At the r²SCAN level, an As-on-Si substitution (As_Si) in orthorhombic Ti3Si in No. 63 (1 in 8) (remark: doubtful: the cells may differ in a second way, such as a distortion that only some of them made, so their differences needn't come from the stated change) shows a D(E) averaged from about 0.4 eV below to about 0.4 eV above EF of 0.924 states/eV per atom. According to r2SCAN+D3(BJ), Sb substituting for V in MoVSe2Te2 in P-6m2 (1 in 4) has a D(E) averaged from about 0.4 eV below to about 0.4 eV above EF of 0.337 states/eV per atom, a spin polarisation near the Fermi level of 9.46 %, a net magnetic moment of the simulation cell (spin only) of 3.525 μ_B and a max. atomic spin moment ms of 1.389 μ_B. At the r2SCAN+SOC level, a neutral Ti-on-Mo antisite defect (Ti_Mo) (4-fold site) in monoclinic Ti5Mo5Ge3Si3 in No. 8 (32-atom cell) shows a D(E) averaged from about 0.4 eV below to about 0.4 eV above EF of 0.477 states/eV per atom. At the HSE06 level, a Be-on-Fe substitution (Be_Fe) (site 1 of 2) in orthorhombic Fe3O4 (iron(II,III) oxide) in No. 38 (1 in 18) shows a D(E) averaged from about 0.4 eV below to about 0.4 eV above EF of 0.010 states/eV per atom, a net magnetic moment of the simulation cell (spin only) of 4 μ_B and a max. atomic spin moment ms of 4.119 μ_B. According to rVV10, a neutral Ta vacancy in TaWS4 in R3m (24-atom cell) has a D(E) averaged from about 0.4 eV below to about 0.4 eV above EF of 0.305 states/eV per atom. At the PBEsol+SOC level, rhombohedral NbW3Al2N6 in No. 146 shows a D(E) averaged from about 0.4 eV below to about 0.4 eV above EF of 0.403 states/eV per atom. According to PBEsol, rhombohedral antimony in No. 166 (remark: doubtful: the k-mesh, or the interpolation on it, may be too coarse) has a D(E) averaged from about 0.4 eV below to about 0.4 eV above EF of 0.178 states/eV per atom. According to HSE06, monoclinic Sc2Co7NiAl2 in No. 6 (far pair) has a D(E) averaged from about 0.4 eV below to about 0.4 eV above EF of 0.338 states/eV per atom, a spin polarisation near the Fermi level of -5.91 %, a net magnetic moment of the simulation cell (spin only) of 25.36 μ_B and a max. atomic spin moment ms of 2.020 μ_B.